{"formula": "La4BC5", "sg": "P4/mmm", "xc": "r²SCAN", "ΔHf [eV atom⁻¹]": -0.34}
{"formula": "tetragonal B2Co4ScSi2Y", "sg": "No. 123", "xc": "GGA-PBEsol", "logarithmic average phonon frequency ω_log [meV]": 29.4, "product λ⟨ω²⟩ of EPC constant and mean square phonon frequency [meV²]": 381}